Simulation summary

Ta₂AlC(0001) (P6₃/mmc)/Li₃Sb(110) (Fm3̄m) interface, lattice match 3; r2SCAN+rVV10; shortest nearest-neighbor distance across the interface 2.77 Å; potential step due to the interface dipole 1.73 eV
Fm-3m Au(111) on C2/c BiO2(100); r2SCAN+rVV10; shortest nearest-neighbor distance across the interface 3.02 Å; potential step due to the interface dipole 1.01 eV